Simulation summary

Sb substituted for Si at the coincidence interface of tetragonal MoSi2(110) and the Ru(0001) surface (one impurity atom per 1.24 nm², near-coincidence match of 7:19 surface cells, in-plane rotation 4.2°, misfit accommodated by straining the ruthenium 1.6% and 1.3%) was studied in RPBE (remark: not checked against measurements; an idealized interface, with no sites tried inside the Ru), where its solute segregation energy to the energetically preferred site from a substitutional site in bulk MoSi2 (negative if bound) equals -0.45 eV. manganese on Si sites in the tetragonal MoSi2(110) / Ta-terminated WC-type TaN(0001) coincidence interface (interfacial solute density of one atom per 0.71 nm², 4:9 surface cells in coincidence at 0.1°, TaN side strained by 2.8% and 2.5%) was studied in RPBE (remark: not checked against measurements; an idealized interface, with no sites tried inside the TaN), where its solute segregation energy to the energetically preferred site from a substitutional site in bulk MoSi2 (negative if bound) equals -1.21 eV.